Calculated properties

Task: estimate the r2SCAN+rVV10 result for Al$_{2}$GeCl$_{8}$ [C2/m].
Answer: electron density of states mass 1.5 m_e, effective density of conduction states at 300 K 4.6e+19 per cm³, distance to the next conduction band 0.29 eV, hole mass 4.6 m_e, hole density of states mass 8.4 m_e and effective density of valence states at 300 K 6.1e+20 per cm³

Q: What does r2SCAN+rVV10 give for Rb$_{2}$PaI$_{5}$F [I4mm]?
A: The electron density of states mass is 12 m_e, the effective density of conduction states at 300 K is 9.8e+20 per cm³, the distance to the next conduction band of its spin is 0.00 eV, the hole density of states mass is 20 m_e, the effective density of valence states at 300 K is 2.3e+21 per cm³ and the distance to the next valence band of its spin is 1.48 eV.

Task: estimate the r²SCAN result for BaCu$_{6}$Ge$_{2}$S$_{8}$ [Pbcm].
Answer: electron density of states mass 0.23 m_e, effective density of conduction states at 300 K 2.8e+18 per cm³, distance to the next conduction band 0.31 eV, hole mass 2.1 m_e, hole density of states mass 2.6 m_e and effective density of valence states at 300 K 1e+20 per cm³

Task: estimate the r2SCAN+rVV10 result for NaCd2ScCl8 [P2/m].
Answer: electron density of states mass 1.4 m_e, effective density of conduction states at 300 K 4.1e+19 per cm³, distance to the next conduction band 0.15 eV, hole mass 4.9 m_e, hole density of states mass 7.1 m_e and effective density of valence states at 300 K 4.8e+20 per cm³

Task: estimate the r2SCAN+U result for InGaCr2O6 [R3].
Answer: electron density of states mass 2.9 m_e, effective density of conduction states at 300 K 1.2e+20 per cm³, distance to the next conduction band of its spin 0.32 eV, distance to the conduction bottom of the other spin 0.22 eV, hole mass 4.2 m_e and hole density of states mass 6.5 m_e

Task: estimate the r2SCAN+rVV10 result for RbBaUSe$_{4}$ (rubidium barium uranium selenide) [I4mm].
Answer: electron density of states mass 6.3 m_e, effective density of conduction states at 300 K 4e+20 per cm³, distance to the next conduction band of its spin 0.00 eV, hole mass 0.75 m_e, hole density of states mass 1.2 m_e and effective density of valence states at 300 K 3.5e+19 per cm³

Q: What does r2SCAN+rVV10 give for TeSe$_{2}$O$_{6}$ [R3]?
A: The electron density of states mass is 1.0 m_e, the effective density of conduction states at 300 K is 2.5e+19 per cm³, the distance to the next conduction band is 0.00 eV, the hole mass is 0.59 m_e, the hole density of states mass is 0.65 m_e and the effective density of valence states at 300 K is 1.3e+19 per cm³.

Q: What does r2SCAN+U give for laihunite (Fe$_{3}$Si$_{2}$O$_{8}$)?
A: The electron density of states mass is 17 m_e, the effective density of conduction states at 300 K is 1.7e+21 per cm³, the distance to the next conduction band of its spin is 0.00 eV, the hole density of states mass is 25 m_e, the effective density of valence states at 300 K is 3e+21 per cm³ and the distance to the next valence band of its spin is 0.93 eV.